Calculated properties

Calculations on Cd substituting for Cu in SnCuO2 in P4mm (1 in 8) with LDA (remark: doubtful: it includes the strain energy of another functional's geometry) yield a substitution energy of -1.02 eV.